DFT results

trigonal CrCoAs₂ (P3̄m1) by DFT-r2SCAN → mean Bader charge on chromium atoms 0.96 e, mean Bader charge on cobalt atoms 0.16 e, mean Bader charge on arsenic atoms -0.56 e
Hf2Zr4C3S3 (C2/c) by DFT-r2SCAN → mean Bader charge on hafnium atoms 1.89 e, mean Bader charge on zirconium atoms 1.80 e, mean Bader charge on carbon atoms -2.24 e, mean Bader charge on sulfur atoms -1.42 e
monoclinic Mg₆AgIn₂ (C2/m) by DFT-r2SCAN → mean Bader charge on magnesium atoms 1.08 e, mean Bader charge on silver atoms -1.49 e, mean Bader charge on indium atoms -2.49 e
orthorhombic BaGe₂O₂N₂ (Pbcn) by DFT-r2SCAN → mean Bader charge on barium atoms 1.62 e, mean Bader charge on germanium atoms 2.22 e, mean Bader charge on oxygen atoms -1.36 e, mean Bader charge on nitrogen atoms -1.67 e
hexagonal HfBeSi (P6₃/mmc) by DFT-r2SCAN → mean Bader charge on hafnium atoms 1.52 e, mean Bader charge on beryllium atoms 1.25 e, mean Bader charge on silicon atoms -2.78 e
hexagonal Y₃RuAl₃Si₂ (P6̄2m) by DFT-r2SCAN → mean Bader charge on yttrium atoms 1.60 e, mean Bader charge on ruthenium atoms -3.56 e, mean Bader charge on aluminum atoms 1.11 e, mean Bader charge on silicon atoms -2.30 e
tetragonal Sc₂TaRu₅Si₂ (P4/mbm) by DFT-r2SCAN → mean Bader charge on scandium atoms 1.65 e, mean Bader charge on tantalum atoms 1.28 e, mean Bader charge on ruthenium atoms -1.17 e, mean Bader charge on silicon atoms 0.64 e
monoclinic CuTa₂Se₆ (C2/m) by r2SCAN+rVV10 → mean Bader charge on copper atoms 0.42 e, mean Bader charge on tantalum atoms 1.81 e, mean Bader charge on selenium atoms -0.67 e
monoclinic NaCuPd₂F₈ (C2/m) by r2SCAN+U → mean Bader charge on sodium atoms 0.91 e, mean Bader charge on copper atoms 1.47 e, mean Bader charge on palladium atoms 1.42 e, mean Bader charge on fluorine atoms -0.65 e
tetragonal CaAu₂GaSn (P4/nmm) by DFT-r2SCAN → mean Bader charge on calcium atoms 1.48 e, mean Bader charge on gold atoms -1.07 e, mean Bader charge on gallium atoms 0.42 e, mean Bader charge on tin atoms 0.23 e
trigonal RbTlRuBr₆ (P312) by r2SCAN+rVV10 → mean Bader charge on rubidium atoms 0.86 e, mean Bader charge on thallium atoms 0.97 e, mean Bader charge on ruthenium atoms 0.86 e, mean Bader charge on bromine atoms -0.45 e
CaMg3Al8 (P3m1) by DFT-r2SCAN → mean Bader charge on calcium atoms 1.24 e, mean Bader charge on magnesium atoms 1.51 e, mean Bader charge on aluminum atoms -0.72 e